Calculations on an ordered monolayer of the amine C18H39N (R-NH2 → RNH2*, R = octadecyl) on clean GaN(10-10) with r2SCAN+rVV10 on rev-vdW-DF2 geometries (remark: this kind of calculation missed its lab check; at one density or more, protons moved, so the layer isn't quite the equation's product) yield a packing density with the lowest energy per molecule (out of 2.43, 3.04 and 4.06) of 3.04 molecules/nm².

Calculations on a Zr-for-Mo substitution (ZrMo) in Mo2C (molybdenum hemicarbide) (No. 60) (rich limits set by the pure elements or spontaneous vacancies, ignoring other compounds) with DFT (r2SCAN) (remark: not checked against measurements) yield a solution energy (Mo-rich, Zr from bulk Zr) of -0.94 eV and a solution energy (C-rich, Zr from bulk Zr) of -1.20 eV.

Calculations on the recoil ejection of Si(OH) from the surface of amorphous Si2N2O with NH2, OH and NH at 1.7, 3.4 and 3.4 per nm² respectively (kick along the outward normal to the group Si(OH) as a whole, which has 1 Si-O and 2 Si-N bonds to the surface and whose Si lies 2.26 Å below the highest atom, 1.18 nm² cell at 0 K, one trajectory after a recoil of 21.47 eV, the departing fragment being the kicked atoms with any ligands that hung on them, less any that have broken away) with r2SCAN molecular dynamics (remark: a learned potential made the glass) yield a force pulling the departing fragment back (at 5.66 fs) of 8.20 eV/Å, a force pulling the departing fragment back (at 11.49 fs) of 9.68 eV/Å, a force pulling the departing fragment back (at 18.41 fs) of 9.16 eV/Å, a force pulling the departing fragment back (at 27.08 fs) of 4.72 eV/Å, a force pulling the departing fragment back (at 37.86 fs) of 3.99 eV/Å and a force pulling the departing fragment back (at 51.86 fs) of 1.95 eV/Å.

With r2SCAN+rVV10, we obtain for Hf0.5Zr0.5O2 in the orthorhombic Pbcn structure with 3.12% Ba and 3.12% W substitution on the cation sublattice (stress-free, one quasi-random Hf15Zr15BaWO64 cell) an effective coordination number of W of 5.5, a mean bond length of W of 1.907 Å, an effective coordination number of O of 2.8 and a mean bond length of O of 2.082 Å.

Calculations on oxygen vacancy (V_O) in the vicinity of the Si4O5N2/Si(001) interface (1.3 Å into the Si from interface 2, total charge +1, reaction: Si-H-Si → Si-Si + H on a nearby anion) with r2SCAN + transition-state theory with a kT/h prefactor (remark: one path at one site in one model; not checked against measurements) yield a log10 of the zero-point-corrected forward rate per second (at 125 °C) of -3.8 and a log10 of the zero-point-corrected forward rate per second (at 400 °C) of 3.3.

With r2SCAN+rVV10//rev-vdW-DF2, we obtain for the reaction Ir(EtCp)(CO)2* → Ir(cyclo[C(CHCH3)CHCHCHCH])(CO)2* + H* on Ir(111) precovered with 5.6 CO per nm² (1.61 nm² cell) (remark: the same calculation in rev-vdW-DF2 missed its lab check on clean surfaces' barriers) an activation barrier from the adsorbed reactant of 0.70 eV.

With rev-vdW-DF2, we obtain for the Al adatom on single-layer 1T-SnS2 (remark: the same calculation in r2SCAN+rVV10 missed its lab check on barriers) a hopping diffusion barrier in the easiest direction of 1.334 eV.

With PBEsol on HSE06 geometries, we obtain for the N-N pair (NO–NO) in HfO2 (hafnium(IV) oxide) (No. 29) (charge +3, spin 1/2, on the O site with 3 Hf at a mean 2.10 Å and the O site with 4 Hf at a mean 2.18 Å, about C1 symmetry, nucleus: Hf with 6 O at 1.96 to 2.35 Å and 2 N at 2.21 to 2.70 Å, 2.7 Å from the atom with the most spin) (remark: the electron may be partly the host's own; the isotropic part lacks core polarization) an isotropic ¹⁷⁷Hf hyperfine coupling a of 67.7 MHz and an axial ¹⁷⁷Hf hyperfine coupling b (A∥ = a + 2b) of 7.10 MHz.

Calculations on the reaction O-AlEt2* + OH → O-AlEt(OH)* + Et (ligand's substitution by a radical; following O-H* + AlEt3 → O-AlEt2* + C2H6; the grafted Al is bonded to one O and one OH of the surface) on hydroxylated α-cristobalite SiO2(101) with 4.9 single silanols per nm² (1.63 nm² cell) with r2SCAN+rVV10 yield a Bader charge of the reacting Al atom at the transition state of 2.47 e, a Bader charge of the reacting C atom at the transition state of -0.25 e and a Bader charge of the reacting O atom at the transition state of -1.40 e.

With DFT (r2SCAN), we obtain for an O atom (bonded to 3 In and 1 Zn; 2.87 Å from the defect) at an O vacancy holding one H (charge -1; as H on metal; the missing O was bonded to 3 In; nearest metals In at 2.1 Å, In at 2.2 Å, In at 2.3 Å, Zn at 3.1 Å and Zn at 3.2 Å) in amorphous In-Zn-O with In:Zn = 1:1 (remark: not checked against measurements; a learned potential made the glass; it may ionize in a larger cell; metals trap two of the electrons, and in HSE06 such forms are almost never as stable as charge +1; without the cell's charged background, about 0.2 eV higher per unit of positive charge; with the core hole its sign may differ) an initial-state O 1s binding-energy shift (relative to its element's mean in the defect-free film) of 0.21 eV and an initial-state O 1s binding-energy shift (relative to the same atom without the defect) of 0.07 eV.

Calculations on O-deficient site (V_O) with 2 H added, close to the monoclinic HfO2(001)/a-SiO2 interface (2.0 Å into the amorphous SiO2 from interface 1) with DFT (r2SCAN) (remark: one site in one model; this method missed its lab check) yield a O-H bond length (charge state +2) of 0.975 Å, a harmonic O-H stretch wavenumber (charge state +2) of 3597 cm-1, an anharmonic O-H stretch wavenumber (charge state +2) of 3401 cm-1, a harmonic O-D stretch wavenumber (charge state +2) of 2619 cm-1 and an anharmonic O-D stretch wavenumber (charge state +2) of 2514 cm-1.

Calculations on a Zr atom (bonded to 6 O at 1.96 to 2.52 Å; 1.8 Å from the defect's centre; 2.3 Å into the amorphous Hf0.5Zr0.5O2 from the interface) at an O vacancy (charge +2; 2.7 Å into the amorphous Hf0.5Zr0.5O2 from the interface) in a stack of a-Hf0.5Zr0.5O2 on a-SiO2 with HSE06 ΔSCF (remark: atoms' shifts narrowly missed their lab check; one small model of the interface; includes a wider rearrangement of the stack; atoms move off their sites) yield a core-level Zr 3d binding-energy shift (relative to the mean line inside the amorphous Hf0.5Zr0.5O2 without the defect) of 0.49 eV.